Calculated properties

When the ligand transfer F* + Ga(NMe2)3 → NMe2* + GaF(NMe2)2, which hands NMe2 to a top Hf atom (originally bonded to 5 F and 3 O) on fluorinated (-111)-oriented slab of monoclinic HfO2 with 18.3 × 10¹⁴ fluorine atoms per cm² (1.31 nm² supercell) is calculated with HSE06-D3(BJ)//r2SCAN+rVV10 (remark: not checked against measurements; the starting site has a lower form; the surface is metastable, as it has a lower form), the initial-state adsorption energy E_ads (negative values indicate binding) is -1.19 eV, the reaction energy at infinite separation of both reactants and products is 0.34 eV, the energy of the adsorbed product state with respect to the separated reactants is -1.51 eV, the E_des of the gaseous product is 1.85 eV and the energy of reaction from isolated reactants to desorbed products, with the surface in its most stable structure found is 0.18 eV. We ran transition-state theory on r2SCAN+rVV10 on the reaction O-H* + Sb(OEt)3 → O-Sb(OEt)2* + EtOH (first ligand exchange) on silanol-terminated SiO2(101) in the α-cristobalite structure, αOH = 4.9 OH/nm² (single silanols only) (1.63 nm² supercell) (remark: this method missed its lab check on barriers; a lower path may exist) and found that its log10(k/s⁻¹) from the adsorbed state at 100 °C is 5.7, its log10(k/s⁻¹) from the adsorbed state at 200 °C is 7.2, its log10(k/s⁻¹) from the adsorbed state at 300 °C is 8.1 and its log10(k/s⁻¹) from the adsorbed state at 400 °C is 8.8. We ran r²SCAN on the 96 O atoms in amorphous InGaZnO4 of low density (5.53 g/cm³) (defect-free, quenched sample 3) (remark: not checked against measurements; a learned potential made the glass) and found that its standard deviation of the initial-state O 1s core-level shift across atoms is 0.31 eV, its minimum initial-state O 1s binding energy shift relative to the mean is -0.85 eV and its highest O 1s binding energy shift from the atoms' average in the initial-state approximation is 0.80 eV. We ran r2SCAN + T-matrix and Boltzmann transport on the point defect Sb(As) in zinc blende AlAs (electrically neutral, 1x10^20 defects/cc) (remark: this method missed its lab check) and found that its mean defect-induced phonon scattering rate at 0.5 THz is 0.0075 ns⁻¹, its mean defect-induced phonon scattering rate at 1 THz is 0.16 ns⁻¹, its mean defect-induced phonon scattering rate at 1.5 THz is 1.4 ns⁻¹, its mean defect-induced phonon scattering rate at 2 THz is 13 ns⁻¹, its mean defect-induced phonon scattering rate at 3 THz is 50 ns⁻¹ and its mean defect-induced phonon scattering rate at 4 THz is 33 ns⁻¹.